RuBe4Al (F-43m), start: r²SCAN by G0W0@r²SCAN → inelastic lifetime τ of 2 eV electrons in the G0W0 approximation 13.5 fs, λ_IMFP of electrons at an energy of 2 eV (G0W0) 4.7 nm, τh at 2 eV (G₀W₀) 3.1 fs, hole IMFP at 2 eV (G0W0) 0.9 nm, λ_IMFP of electrons at an energy of 5 eV (G0W0) 1.7 nm
Sc3Al4Se (P4/mmm), spin-orbit: if heavy by phonons alone in r²SCAN, at 300 K → phonon-limited electrical resistivity at 300 K (r2SCAN, including any spin-orbit correction) 21.14 μΩ·cm, conduction-electron mean free path at 300 K calculated with r2SCAN plus any correction for spin-orbit interaction 10.7 nm
Rb2Ba2SbP (Cmm2) by r²SCAN+rVV10 → compression modulus 16 GPa
VO2 (I-4m2), double counting: following, bands: r2scan, kelvin: 600, wavelength: 633 by r²SCAN+DMFT at 600 K with no U on the anions → energy gap of the paramagnetic phase in the DMFT optical-response calculation 0.0 eV, DMFT reflectance at 633 nm 8 %, α_DMFT(λ = 633 nm) 6.8 per μm, DMFT optical conductivity integrated up to 0.5 eV, normalized to the band-structure value 107 %, fraction of incident solar energy absorbed by the flat metal surface in DMFT 74 %, DMFT-calculated visible light transmission (VLT) through a 10 nm layer 89 % [measured: VO2 (monoclinic, P21/c): band gap = 0.7 eV (low-temperature semiconducting phase)]
ordered Hf0.5Zr0.5 (R-3m), spin-orbit: if heavy by Eliashberg theory (on r²SCAN's linear response, with PBEsol's spin-orbit correction) → clean-limit coherence length (r2SCAN, with any SOC correction) 23 nm, superconducting gap variation across the Fermi surface (r2SCAN, SOC-corrected where applicable) 22 %, λep⟨(ħω)²⟩ in r²SCAN, including any correction for spin–orbit coupling 188 meV²
Ba4ZrBi4 (P21/c), temperature: 300 by Boltzmann equation in PET-MAD, on a structure that the potential relaxed and DFT didn't → fractional contribution of the wave-like channel to κph at T = 300 K from the BTE using a machine-learning potential (MLP) 34.49 %, Γ_4ph/Γ_total of heat-carrying modes (300 K, BTE, ML potential) 11.6 %, thermal-conductivity-weighted median phonon mean free path at 300 K from the BTE with a machine-learning interatomic potential 10.6 nm, lattice contribution to the a-axis thermal conductivity at 300 K (MLFF + BTE) 0.35 W/(m K), BTE-calculated LTC along the b axis at 300 K using a machine-learning force field (MLFF) 0.32 W/(m K), lattice contribution to the c-axis thermal conductivity at 300 K from Boltzmann transport theory with a machine learning potential (MLP) 0.28 W/(m K)
YIrH6 (R-3m) by DFT-r2SCAN → enthalpy of formation -0.45 eV per atom
Sb8O8BrCl3F4 (P1) by r²SCAN+rVV10 → magnetic moment per atom 0.00 μ_B/atom
ordered Ga0.5Al0.5F3 (R-3), temperature: 300 by DFT-HSE06 → c-axis lattice thermal conductivity at 300 K from the Boltzmann transport equation with HSE06 10.34 W/(m K)
MgGaAsS (R3m) by DFT-r2SCAN → G 31 GPa, Young's modulus (Y) 80 GPa
Ag2Mg5Cd3I18 (P321) by r²SCAN+rVV10 → magnetic moment per atom 0.00 μ_B/atom
HgTc2O8 (P-3) by DD-r²SCANH with spin-orbit coupling → DD-r²SCANH Eg(min. direct) − Eg(fundamental) 0.16 eV
NaCuSi (Pnma) by DFT-r2SCAN → enthalpy of formation -0.01 eV per atom
Ga3AlTeSe3 (P3m1) by r²SCAN+D4 → G 17 GPa, Young's modulus (Y) 43 GPa
RaPbF6 (R-3), (01-12) surface by DFT-r2SCAN → surface energy σ 0.38 J m-2
Li5Ag3Ti4O12 (C2/m) by DFT-HSE06 → V/N 10.5 Å3/atom
CaRh2O4 (P4122), temperature: 300 by Boltzmann equation in PET-MAD, on a structure that the potential relaxed and DFT didn't → fractional contribution of the wave-like channel to κph at T = 300 K from the BTE using a machine-learning potential (MLP) 2.67 %, Γ_4ph/Γ_total of heat-carrying modes (300 K, BTE, ML potential) 2.7 %, thermal-conductivity-weighted median phonon mean free path at 300 K from the BTE with a machine-learning interatomic potential 61.1 nm, lattice contribution to the a-axis thermal conductivity at 300 K (MLFF + BTE) 13.47 W/(m K), BTE-calculated LTC along the b axis at 300 K using a machine-learning force field (MLFF) 13.47 W/(m K), lattice contribution to the c-axis thermal conductivity at 300 K from Boltzmann transport theory with a machine learning potential (MLP) 15.80 W/(m K)
monazite-type CaSO4 (P21/c) by DFT-r2SCAN → enthalpy of formation -2.36 eV per atom [measured: CaSO4 (orthorhombic, Cmcm): formation enthalpy = -1434.1 kJ/mol (298 K)]
Al2WCN2 (P3m1) by r²SCAN, for the best-conducting or the mean polarisation → lowest plasmon energy for the electric field along the most conductive direction or averaged over directions 2.01 eV
Li3Cu2SbTe (P-4m2), temperature: 300 by Boltzmann equation in PET-MAD, on a structure that the potential relaxed and DFT didn't → average phonon linewidth-to-frequency ratio at 300 K from the Boltzmann transport equation with a machine-learned interatomic potential 11.46 %
Pt5Si3 (Fmmm) by DFT-r2SCAN → compression modulus 203 GPa
β-HgS (F-43m) by Boltzmann transport at a constant relaxation time (r²SCAN's bands fitted to HSE06's, with spin-orbit coupling) → ratio of the maximum n-type power factor along the best axis to the worst-axis power factor at the same carrier concentration and 300 K 1.0, best-to-worst-axis S²σ ratio at 300 K, at the hole concentration that maximizes the best-axis S²σ 1.0, complexity factor Nv*K* at a hole doping level of 10²⁰ cm⁻³ and T = 300 K 3.6
Sr6NiIn2 (P-62m) by DFT-PBEsol → ρ_calc 4.23 g/cm³, electronic DOS g(EF) 1.04 per eV per atom
GaGeSe (P-3m1) by r²SCAN+D4 with independent particles and HSE06's gap, where absorption reaches 1 per μm → absorption onset (α = 1 μm⁻¹) 1.26 eV